Simulation summary

CdPt3O6 (space group Cmmm) by r2SCAN → volume per atom 12 Å^3/atom
2H-copper(I) gallium oxide (space group P63/mmc) by r2SCAN → mean on-site interatomic force constant (IFC) for Cu 168 N/m, mean on-site interatomic force constant (IFC) for Ga 283 N/m, mean on-site interatomic force constant (IFC) for O 253 N/m
Hf6CoBi2 (space group P-62m) by r2SCAN → plasma energy ħω_p 3.3 eV, root-mean-square Fermi velocity 0.40 ×10⁶ m/s, logarithmic average phonon frequency ω_log 9.2 meV, coupling-weighted RMS phonon energy 12 meV, λ⟨(ħω)²⟩ 88 meV², median phonon energy weighted by α²F(ω)/ω 8.1 meV
Sr5Te4Se (space group I4/mmm), negative charge carriers (e⁻) by HSE06 + SOC → thermoelectric power (TEP) at 900 K with doping of 1e+18 per cubic centimetre -620 μV K⁻¹, thermoelectric power (TEP) at 900 K with doping of 1e+19 per cubic centimetre -422 μV K⁻¹, thermoelectric power (TEP) at 900 K with doping of 1e+20 per cubic centimetre -231 μV K⁻¹, thermoelectric power (TEP) at 900 K with doping of 1e+21 per cubic centimetre -79 μV K⁻¹